Crystal; Case; Functional; Remark; Reactive adsorption energy E_ads vs. gas-phase adsorbate (more negative = stronger binding) [eV]
NH adsorbed on amorphous Al2O3 with 7.2 OH per nm²; coverage 0.90 per nm², reacted: NH2 (with H from the surface, on O); rev-vdW-DF2//r²SCAN+rVV10; "not checked against measurements; one small patch, and a learned potential made the glass; the surface is metastable, as it has a lower form; other products may be lower"; -2.42